Computed values

* Sc12Cu6Ga intermetallic (Im-3, cubic): DFT-r2SCAN interband ε2 (3 eV) 6.4, interband ε2 (5 eV) 8.7
* C5H7ClN2O3S (P21/c, monoclinic): r²SCAN+rVV10 shifted to the HSE06 gap onset of direct absorption at 1 per μm 5.17 eV, calculated onset above band gap 0.08 eV, onset of direct absorption at 10 per μm 5.47 eV, direct absorption at 589 nm 0.00 per μm, efficiency of an ideal solar cell 0.5 μm thick by direct absorption 0.0 %